DFT results

* NbHfPt2S8 (C2/m): r2SCAN+rVV10 mean atomic volume 19.9 Å³ per atom
* Zr₃S₂Se₂Te₂ (#164), biaxially strained by +2% in the (0001) plane: r2SCAN+D3(BJ) mean atomic volume 27.1 Å³ per atom
* RhTi₄Al₅ (#123): BEEF-vdW mean atomic volume 15.8 Å³ per atom
* MgZrGa₆ (#12), C2/m ordering: r2SCAN meta-GGA mean atomic volume 17.2 Å³ per atom